gaseous HfCp2Cl2, name: dichlorobis(cyclopentadienyl)hafnium by ωB97X-D3(BJ) -> cyclopentadienyl–hafnium–cyclopentadienyl angle 129 degrees